Simulation summary

| Compound | Symmetry | System | Method | Remark | Result |
|---|---|---|---|---|---|
| wurtzite gallium nitride | No. 186 | B atom occupying a Ga lattice site next to an In atom occupying a Ga lattice site (B_Ga–In_Ga), charge 0, C1 symmetry, local vibrational mode: the 4th highest of 7 found about its light atoms, in a phonon gap | r²SCAN | the defect has a further local mode, which wasn't calculated | fractional contribution to the kinetic energy of the mode from one nitrogen atom located 1.69 Å from the defect boron 0.34; mode kinetic energy fraction on the defect B 0.25; fractional contribution to the kinetic energy of the mode from one nitrogen atom located 1.68 Å from the defect boron 0.20; angle between the c axis and the displacement of the defect B atom 25 degrees |
| monoclinic hafnia | No. 14 | La atom occupying a Hf lattice site next to the H interstitial (La_Hf–H_i), charge +1, C1 symmetry, local vibrational mode: the 2nd highest of 2, a bend or wag of H across its bond to O | r²SCAN | - | mode kinetic energy fraction on the defect H 0.83; fractional contribution to the kinetic energy of the mode from one oxygen atom located 0.98 Å from the defect hydrogen 0.07 |
| hexagonal lanthana | - | Al atom occupying a La lattice site next to a N atom occupying an O lattice site (Al_La–N_O), charge +4, at a 4-fold site of O, C1 symmetry, local vibrational mode: the 3rd highest of 6, mainly a stretch of O-Al | r²SCAN | - | mode kinetic energy fraction on the defect Al 0.44; fractional contribution to the kinetic energy of the mode from one oxygen atom located 1.75 Å from the defect aluminum 0.42; fractional contribution to the kinetic energy of the mode from one oxygen atom located 1.77 Å from the defect aluminum 0.11; angle between the c axis and the displacement of the defect Al atom 78 degrees |
| cubic Y2O3 | Ia-3 | Si on Y's site next to Si on Y's site, charge +2, C1 symmetry, local vibrational mode: the 7th highest of 8, mainly a stretch of O-Si | r²SCAN | - | fractional contribution to the mode's kinetic energy from the larger contributor of 2 oxygen atoms 1.69 Å from the defect's silicon 0.47; fractional contribution to the mode's kinetic energy from the defect's other silicon atom 0.18; fractional contribution to the kinetic energy of the mode from one oxygen atom located 1.66 Å from the defect silicon 0.14; fractional contribution to the kinetic energy of the mode from one oxygen atom located 1.68 Å from the defect silicon 0.07; mode kinetic energy fraction on O at 1.69 Å from the defect Si atom (lower value of 2 such neighbors) 0.04 |
| zinc-blende SiGe | F-43m | B on Ge's site next to a vacancy of Si, an ordered alloy, charge -1, C3v symmetry, local vibrational mode: the 3rd highest of 3, 2-fold degenerate, in a phonon gap | r²SCAN | the ground state's spin is unsure; another spin is lower in r2SCAN | normalised kinetic energy distribution (KED) weight of the Ge atom contributing 3rd most to the mode out of 6 nearby 0.04; modal KE fraction (nearby Ge, 4th highest value of 6) 0.03; modal KE fraction (nearby Ge, 5th highest value of 6) 0.03; modal KE fraction (nearby Ge, 6th highest value of 6) 0.03 |
| zinc-blende indium phosphide | No. 216 | O atom occupying a P lattice site next to a Si atom occupying an In lattice site (O_P–Si_In), charge +2, Cs symmetry, local vibrational mode: the 6th highest of 7 found about its light atoms, in a phonon gap | r²SCAN | the defect has a further local mode, which wasn't calculated | mode kinetic energy fraction on the defect O 0.26; higher of the kinetic energy distribution (KED) fractions for the 2 phosphorus atoms 2.32 Å from the defect's silicon 0.23; mode KE fraction on one P at 2.32 Å from defect Si (lower of 2 values) 0.22; mode kinetic energy fraction on the defect Si 0.09; kinetic energy distribution (KED) fraction for one phosphorus atom 2.40 Å from the defect's silicon 0.07; angular deviation from ⟨110⟩ of the motion of the oxygen atom in the defect 2 degrees |
| zinc-blende ZnSe | - | Li atom occupying a Zn lattice site next to a N atom occupying a Se lattice site (Li_Zn–N_Se), charge -1, C3v symmetry, local vibrational mode: the highest of 3, 2-fold degenerate | r²SCAN | the cell may be too small | mode kinetic energy fraction on the defect N 0.92; kinetic energy fraction of the mode localised on the largest contributor of the 3 Zn neighbours at 1.98 Å from the defect N 0.03; 2nd highest kinetic energy distribution (KED) fraction among the 3 zinc atoms 1.98 Å from the defect's nitrogen 0.03; fraction of the mode's kinetic energy on a Zn atom 1.98 Å from the defect's N atom (3rd largest fraction among 3 such atoms) 0.03 |
| zinc-blende boron arsenide | - | As on the B site next to the H interstitial (As_B–H_i), charge 0, C3v symmetry, local vibrational mode: the 2nd highest of 2, a bend or wag of H across its bond to As, 2-fold degenerate | r²SCAN | - | mode kinetic energy fraction on the defect H 0.99 |
| zinc telluride (ZnTe) | No. 216 | Cl atom occupying a Te lattice site next to a P atom occupying a Te lattice site (Cl_Te–P_Te), charge 0, Cs symmetry, local vibrational mode: the 8th highest of 9, mostly of atoms other than the defect's P and Cl, in a phonon gap | r²SCAN | - | fractional contribution of a nearby tellurium atom to the kinetic energy of the mode (2nd highest of 3 such contributions) 0.04; kinetic energy distribution (KED) fraction for one zinc atom 2.61 Å from the defect's chlorine 0.03; normalised kinetic energy distribution (KED) weight of the Te atom contributing 3rd most to the mode out of 3 nearby 0.03 |
| diamond-cubic germanium | No. 227 | Al at a substitutional site next to C at a substitutional site (Al_Ge–C_Ge), at the measured lattice, charge -1, C3v symmetry, local vibrational mode: the highest of 4, mainly a stretch of Al-C | r²SCAN | - | mode kinetic energy fraction on the defect C 0.84; mode kinetic energy fraction on the defect Al 0.15; angular deviation from ⟨111⟩ of the motion of the carbon atom in the defect 0 degrees |
| 4H-silicon carbide | - | C on the Si site next to a Ga atom occupying a Si lattice site (C_Si–Ga_Si), 4H polytype, charge 0, Cs symmetry, local vibrational mode: the 2nd highest of 3, in a phonon gap | r²SCAN | - | E_kin(atom)/E_kin(mode) for C at 1.68 Å from the defect's C (higher ratio of 2 such atoms) 0.30; mode KE fraction on a C neighbor at 1.68 Å from the defect C (lower value of 2 such neighbors) 0.29; mode kinetic energy fraction on the defect C 0.14 |
| cuprite copper(I) oxide | - | Cu monovacancy next to the H interstitial (V_Cu–H_i), charge 0, C3v symmetry, local vibrational mode: the highest of 5, mainly a stretch of O-H | r²SCAN | may depend on the cell's size and k-points | mode kinetic energy fraction on the defect H 0.92; fractional contribution to the kinetic energy of the mode from one oxygen atom located 1.03 Å from the defect hydrogen 0.08; angular deviation from ⟨111⟩ of the motion of the hydrogen atom in the defect 0 degrees |
| zinc-blende gallium arsenide | - | O interstitial (O_i), charge -2, Td symmetry, local vibrational mode: the only one, 3-fold degenerate | r²SCAN | - | mode kinetic energy fraction on the defect O 0.89 |
| zinc-blende gallium phosphide | No. 216 | N atom occupying a P lattice site next to a Si atom occupying a Ga lattice site (N_P–Si_Ga), charge -1, Cs symmetry, local vibrational mode: the highest of 8, shared by the defect's N and Si | r²SCAN | - | mode kinetic energy fraction on the defect N 0.76; mode kinetic energy fraction on the defect Si 0.23; angular deviation from ⟨100⟩ of the motion of the nitrogen atom in the defect 9 degrees |
| zinc-blende aluminum arsenide | No. 216 | O atom occupying an As lattice site next to a Si atom occupying an Al lattice site (O_As–Si_Al), charge 0, C3v symmetry, local vibrational mode: the 7th highest of 8, shared by the defect's O and Si, in a phonon gap | r²SCAN | - | mode kinetic energy fraction on the defect Si 0.36; mode kinetic energy fraction on the defect O 0.23; kinetic energy distribution (KED) fraction for the most strongly contributing of 3 As atoms located 2.45 Å from the defect Si 0.04; fractional contribution to the mode's kinetic energy from the 2nd largest contributor of 3 arsenic atoms 2.45 Å from the defect's silicon 0.04; mode kinetic energy fraction on As at 2.45 Å from the defect Si atom (3rd highest value among 3 such neighbors) 0.04; squared amplitude of the normalized mass-weighted eigenvector on an As atom close to the defect 0.03 |
| 2H-WSe2 | P63/mmc | Mo on W's site next to P on Se's site, 2H polytype, at the measured lattice, charge 0, Cs symmetry, local vibrational mode: the 3rd highest of 3, mainly a stretch of W-P | r²SCAN | - | mode kinetic energy fraction on the defect P 0.86; kinetic energy distribution (KED) fraction for one tungsten atom 2.40 Å from the defect's phosphorus 0.09; angle between the c axis and the displacement of the defect P atom 70 degrees |
| CuAu-I ordered In0.5Ga0.5As | No. 115 | Be atom occupying a Ga lattice site next to an As monovacancy (Be_Ga–V_As), In and Ga in alternate (001) planes (the real alloy is mostly random), charge 0, Cs symmetry, local vibrational mode: the highest of 3, mainly a stretch of As-Be | r²SCAN | - | mode kinetic energy fraction on the defect Be 0.93; fractional contribution to the kinetic energy of the mode from one arsenic atom located 2.22 Å from the defect beryllium 0.05; angle between the c axis and the displacement of the defect Be atom 39 degrees |
| cubic indium(III) oxide | - | Mg atom occupying an In lattice site next to a Si atom occupying an In lattice site (Mg_In–Si_In), charge 0, C1 symmetry, local vibrational mode: the 5th highest of 6 found about its light atoms, mostly of atoms other than the defect's Si and Mg, in a phonon gap | r²SCAN | the structure may be metastable in r2SCAN; further local modes may be missing; may lie within the host's longitudinal optical band | fraction of the mode's kinetic energy on a nearby O atom (larger contribution of 2 such atoms) 0.26; fraction of the mode's kinetic energy on a nearby O atom (smaller contribution of 2 such atoms) 0.09; mode kinetic energy fraction on the defect Mg 0.06; fractional contribution to the kinetic energy of the mode from one oxygen atom located 2.14 Å from the defect magnesium 0.05; fractional contribution to the kinetic energy of the mode from one oxygen atom located 1.70 Å from the defect silicon 0.04; fractional contribution to the kinetic energy of the mode from one oxygen atom located 1.67 Å from the defect silicon 0.04 |
| zincite (zinc oxide) | - | Na atom occupying a Zn lattice site next to a Si atom occupying a Zn lattice site (Na_Zn–Si_Zn), charge +1, C1 symmetry, local vibrational mode: the 3rd highest of 4 | r²SCAN | - | mode kinetic energy fraction on the defect Si 0.44; kinetic energy distribution (KED) fraction for the most strongly contributing of 3 O atoms located 1.67 Å from the defect Si 0.30; fractional contribution to the mode's kinetic energy from the 2nd largest contributor of 3 oxygen atoms 1.67 Å from the defect's silicon 0.19; mode kinetic energy fraction on O at 1.67 Å from the defect Si atom (3rd highest value among 3 such neighbors) 0.04; angle between the c axis and the displacement of the defect Si atom 25 degrees |
| cubic scandia | No. 206 | N atom occupying an O lattice site (N_O), charge -1, C1 symmetry, local vibrational mode: the only one | r²SCAN | may lie within the host's longitudinal optical band | mode kinetic energy fraction on the defect N 0.59; kinetic energy distribution (KED) fraction for one scandium atom 2.04 Å from the defect's nitrogen 0.03; angular deviation from ⟨111⟩ of the motion of the nitrogen atom in the defect 23 degrees |
| quartz-type germania | - | Hf atom occupying a Ge lattice site next to a Si atom occupying a Ge lattice site (Hf_Ge–Si_Ge), charge 0, C1 symmetry, local vibrational mode: the 4th highest of 9, mostly of atoms other than the defect's Si | r²SCAN | may lie within the host's longitudinal optical band | fractional contribution to the kinetic energy of the mode from one oxygen atom located 1.63 Å from the defect silicon 0.63; mode kinetic energy fraction on the defect Si 0.09; fractional contribution to the kinetic energy of the mode from one oxygen atom located 1.64 Å from the defect silicon 0.09; fractional contribution to the kinetic energy of the mode from one oxygen atom located 1.61 Å from the defect silicon 0.03; fractional contribution to the kinetic energy of the mode from one oxygen atom located 1.62 Å from the defect silicon 0.03 |
| boron nitride (BN) | No. 216 | H interstitial next to the H interstitial (H_i–H_i), charge 0, C3v symmetry, local vibrational mode: the 3rd highest of 3, a bend or wag of H across its bond to B, 2-fold degenerate | r²SCAN | - | kinetic energy distribution (KED) fraction of the mode for the defect H nearest B 0.94 |
| rutile tin dioxide | - | Ga atom occupying a Sn lattice site next to the H interstitial (Ga_Sn–H_i), charge 0, Cs symmetry, local vibrational mode: the highest of 4, mainly a stretch of O-H | r²SCAN | - | mode kinetic energy fraction on the defect H 0.94; fractional contribution to the kinetic energy of the mode from one oxygen atom located 0.98 Å from the defect hydrogen 0.06; angle between the c axis and the displacement of the defect H atom 90 degrees |
| beta-gallium(III) oxide | - | Be atom occupying a Ga lattice site next to a Si atom occupying a Ga lattice site (Be_Ga–Si_Ga), charge 0, at a 4-fold site of Ga, C1 symmetry, local vibrational mode: the 4th highest of 4, mostly of atoms other than the defect's Si and Be | r²SCAN | may lie within the host's longitudinal optical band | fractional contribution to the mode's kinetic energy from the larger contributor of 2 oxygen atoms 1.67 Å from the defect's silicon 0.33; mode kinetic energy fraction on O at 1.67 Å from the defect Si atom (lower value of 2 such neighbors) 0.23; fractional contribution to the kinetic energy of the mode from one oxygen atom located 1.64 Å from the defect silicon 0.17; fractional contribution to the kinetic energy of the mode from one oxygen atom located 1.65 Å from the defect silicon 0.16; mode kinetic energy fraction on the defect Be 0.03 |